Simulation summary

r2SCAN gives B2 W0.5Mo0.5(110) (slab: large) an adsorption energy of NH3 by r2SCAN of -1.07 eV and an adsorption energy of H2O less that of NH3 by r2SCAN of 0.391 eV.